Ba11 S26 Ta6 in P1, no. 1
functional: r²SCAN+rVV10
n-type DOS effective mass: 0.59 m₀
effective conduction band density of states (300 K): 1.1e+19 cm^-3
gap to the next-higher conduction band: 0.45 eV
valence-band hole effective mass: 1.4 m₀
hole DOS effective mass: 1.8 m₀
effective density of states in the valence band at room temperature: 6e+19 cm^-3

EuFe$_4$Cm$_3$O$_{12}$ in Pm, no. 6
functional: r²SCAN+U
n-type DOS effective mass: 7.8 m₀
effective conduction band density of states (300 K): 5.5e+20 cm^-3
splitting between the lowest CB and the next like-spin CB: 2.28 eV
separation between the spin-up and spin-down conduction band minima: 2.35 eV
valence-band hole effective mass: 6.1 m₀
hole DOS effective mass: 7.5 m₀

Co1 F8 K3 Rb3 in R$\bar{3}$m, no. 166
functional: r²SCAN+U
n-type DOS effective mass: 0.43 m₀
effective conduction band density of states (300 K): 7e+18 cm^-3
splitting between the lowest CB and the next like-spin CB: 0.36 eV
separation between the spin-up and spin-down conduction band minima: 0.06 eV
hole DOS effective mass: 24 m₀
effective density of states in the valence band at room temperature: 3e+21 cm^-3

C$_{10}$H$_{12}$N$_2$O$_6$SZn in C2/c, no. 15
functional: r²SCAN+rVV10
n-type DOS effective mass: 16 m₀
effective conduction band density of states (300 K): 1.6e+21 cm^-3
gap to the next-higher conduction band: 0.00 eV
valence-band hole effective mass: 7.0 m₀
hole DOS effective mass: 6.6 m₀
effective density of states in the valence band at room temperature: 4.3e+20 cm^-3

ZnTcF6 in R-3
functional: r2SCAN meta-GGA
n-type DOS effective mass: 6.6 m₀
effective conduction band density of states (300 K): 4.2e+20 cm^-3
splitting between the lowest CB and the next like-spin CB: 0.06 eV
separation between the spin-up and spin-down conduction band minima: 0.91 eV
valence-band hole effective mass: 5.8 m₀
hole DOS effective mass: 6.7 m₀

Ba3SrTa2O9 in P63/m
functional: r2SCAN meta-GGA
n-type DOS effective mass: 1.8 m₀
effective conduction band density of states (300 K): 6e+19 cm^-3
gap to the next-higher conduction band: 0.07 eV
valence-band hole effective mass: 12 m₀
hole DOS effective mass: 19 m₀
effective density of states in the valence band at room temperature: 2.1e+21 cm^-3

Ca1 Mg1 O6 Ti2 in C2/c, no. 15
functional: r2SCAN meta-GGA
n-type DOS effective mass: 11 m₀
effective conduction band density of states (300 K): 8.7e+20 cm^-3
gap to the next-higher conduction band: 0.23 eV
valence-band hole effective mass: 4.1 m₀
hole DOS effective mass: 6.8 m₀
effective density of states in the valence band at room temperature: 4.5e+20 cm^-3

Li1 O8 W2 Yb1 in P2/c, no. 13
functional: r2SCAN meta-GGA
n-type DOS effective mass: 22 m₀
effective conduction band density of states (300 K): 2.5e+21 cm^-3
splitting between the lowest CB and the next like-spin CB: 0.00 eV
valence-band hole effective mass: 14 m₀
hole DOS effective mass: 8.5 m₀
effective density of states in the valence band at room temperature: 6.2e+20 cm^-3